formula; case; method; ⁶⁹Ga quadrupole coupling constant [MHz]; N↑ − N↓ in the atom's Voronoi cell [electrons]
α-gallium(III) nitride; Zn_Ga-Mg_Ga associate, charge -1, spin 1/2, about C1 symmetry, nucleus: Ga with 4 N at 1.94 to 1.96 Å, 4.86 Å from the atom with the most spin; r2SCAN on HSE06 geometries; -4.05; 0.004